Simulation summary

Formula, System, Functional, Remark, Quadrupole coupling C_Q of ⁶⁷Zn [MHz]
a-Ga-Zn-O (cation ratio Ga:Zn = 1:1), "Zn atom (bonded to 4 O; 3.80 Å from the defect) at an O vacancy holding one H (charge -1; as H on metal; the missing O was bonded to 1 Ga and 2 Zn; nearest metals Zn at 1.5 Å, Zn at 2.1 Å, Ga at 2.7 Å, Ga at 2.9 Å and Ga at 3.4 Å)", HSE06 on r²SCAN geometries, such values missed their lab check; a learned potential made the glass; metals trap two of the electrons, -18.8